{"formula": "Ca2 Ga1 In3 Te8", "sg": "Pm", "case": "+3.6% biaxial strain in the (010) plane", "xc": "HSE06", "maximum first-shell bond length around calcium [angstrom]": 3.833, "lattice strain Δd/d_0 of the (010) planes [%]": -1.629}
{"formula": "Ca1 Ge2 Se4 Sr1", "sg": "P2/m", "case": "-1.2% biaxial strain in the (001) plane", "xc": "r2SCAN", "maximum first-shell bond length around calcium [angstrom]": 2.979, "lattice strain Δd/d_0 of the (001) planes [%]": 1.008}
{"formula": "Ca2 Mg3 Pd2", "sg": "C2/m", "case": "-1% biaxial strain in the (001) plane", "xc": "r2SCAN", "maximum first-shell bond length around calcium [angstrom]": 3.794, "lattice strain Δd/d_0 of the (001) planes [%]": 0.996}
{"formula": "B3 Ca4 La1 O10", "sg": "Cm", "case": "at 5 GPa", "xc": "r2SCAN", "maximum first-shell bond length around calcium [angstrom]": 2.720, "(V − V_0)/V_0 [%]": -4.328}
{"formula": "monoclinic CaGe2O5", "case": "-2% biaxial strain in the (001) plane", "xc": "r2SCAN", "maximum first-shell bond length around calcium [angstrom]": 2.514, "lattice strain Δd/d_0 of the (001) planes [%]": 1.280}
{"formula": "Ca1 Ga1 Pt2 Sr1", "sg": "Imm2", "xc": "r2SCAN", "maximum first-shell bond length around calcium [angstrom]": 3.707}
{"formula": "Ca1 O3", "sg": "Aea2", "xc": "r2SCAN", "maximum first-shell bond length around calcium [angstrom]": 3.045}
{"formula": "BaCa3Zn4Ge4", "sg": "C2/m", "case": "-1.6% uniaxial strain along [001]", "xc": "r2SCAN", "maximum first-shell bond length around calcium [angstrom]": 3.414, "average strain perpendicular to the loading direction [%]": 0.365}
{"formula": "Ca4PCl5", "sg": "C2/m", "case": "+1% uniaxial strain along [100]", "xc": "r2SCAN", "maximum first-shell bond length around calcium [angstrom]": 2.905, "average strain perpendicular to the loading direction [%]": -0.179}
{"formula": "calcium orthostannate", "sg": "Pbam", "xc": "r2SCAN", "maximum first-shell bond length around calcium [angstrom]": 2.773}
{"formula": "Ca1 Cl1 I1", "sg": "C2/m", "case": "+1.5% uniaxial strain along [001]", "xc": "HSE06+D3", "maximum first-shell bond length around calcium [angstrom]": 2.762, "average strain perpendicular to the loading direction [%]": -0.332}
{"formula": "calcium indate", "sg": "Cmcm", "xc": "HSE06", "maximum first-shell bond length around calcium [angstrom]": 2.483}
{"formula": "Ca2CuO3", "sg": "Immm", "xc": "r2SCAN", "maximum first-shell bond length around calcium [angstrom]": 2.497}
{"formula": "two-layer pseudowollastonite (calcium metasilicate)", "case": "+2.4% uniaxial strain along [001]", "xc": "r2SCAN", "maximum first-shell bond length around calcium [angstrom]": 2.636, "average strain perpendicular to the loading direction [%]": -0.859}
{"formula": "Br1 Ca1 I2 K1", "sg": "P1", "case": "+1% biaxial strain in the (001) plane", "xc": "r2SCAN", "maximum first-shell bond length around calcium [angstrom]": 3.213, "lattice strain Δd/d_0 of the (001) planes [%]": -1.070}
{"formula": "Ca5NbO6", "sg": "C2/m", "case": "+2.4% uniaxial strain along [100]", "xc": "PBEsol", "maximum first-shell bond length around calcium [angstrom]": 2.474, "average strain perpendicular to the loading direction [%]": -0.583}
{"formula": "Ca4H6BrCl", "sg": "C2/m", "case": "-0.75% biaxial strain in the (010) plane", "xc": "r2SCAN", "maximum first-shell bond length around calcium [angstrom]": 2.611, "lattice strain Δd/d_0 of the (010) planes [%]": 0.454}
{"formula": "Ca2 O8 Pb3", "sg": "C2/m", "case": "at 10 GPa", "xc": "r2SCAN", "maximum first-shell bond length around calcium [angstrom]": 2.432, "(V − V_0)/V_0 [%]": -7.946}
{"formula": "ordered Sr0.5Ca0.5Sb2", "sg": "P-1", "case": "+1% biaxial strain in the (001) plane", "xc": "r2SCAN", "remark": "doubtful: two programs disagree under PBEsol", "maximum first-shell bond length around calcium [angstrom]": 4.203}
{"formula": "calcium peroxide", "sg": "Cmcm", "case": "+3% biaxial strain in the (001) plane", "xc": "HSE06", "maximum first-shell bond length around calcium [angstrom]": 2.460, "lattice strain Δd/d_0 of the (001) planes [%]": -1.272}
{"formula": "ordered CaAs0.25P2.75", "sg": "P1", "xc": "r2SCAN", "maximum first-shell bond length around calcium [angstrom]": 3.896}
{"formula": "tricalcium tungstate", "sg": "P21/c", "case": "+2.4% biaxial strain in the (100) plane", "xc": "HSE06", "maximum first-shell bond length around calcium [angstrom]": 2.841, "lattice strain Δd/d_0 of the (100) planes [%]": -1.619}
{"formula": "Ca2 Ni1 Rh1 Zn1", "sg": "Imm2", "xc": "r2SCAN", "maximum first-shell bond length around calcium [angstrom]": 3.513}
{"formula": "Ca2 Mg1 Pd2", "sg": "Immm", "case": "+0.8% biaxial strain in the (001) plane", "xc": "r2SCAN", "maximum first-shell bond length around calcium [angstrom]": 3.791, "lattice strain Δd/d_0 of the (001) planes [%]": -0.717}
{"formula": "CaMo2O5", "sg": "P21/m", "case": "+3% biaxial strain in the (100) plane", "xc": "r2SCAN", "maximum first-shell bond length around calcium [angstrom]": 2.461, "lattice strain Δd/d_0 of the (100) planes [%]": -3.251}
{"formula": "Ba3CaTe4", "sg": "Cmmm", "case": "+2% biaxial strain in the (001) plane", "xc": "r2SCAN", "maximum first-shell bond length around calcium [angstrom]": 3.417, "lattice strain Δd/d_0 of the (001) planes [%]": -1.411}
{"formula": "Li2CaMgBr4Cl2", "sg": "P1", "case": "-1% uniaxial strain along [010]", "xc": "r2SCAN", "maximum first-shell bond length around calcium [angstrom]": 2.930, "average strain perpendicular to the loading direction [%]": 0.301}